Computed values

DFT (LDA) gives PtNi6 [No. 12] (no spin) (remark: doubtful) a density of states within about 0.4 eV of the Fermi level of 1.966 states/eV per atom.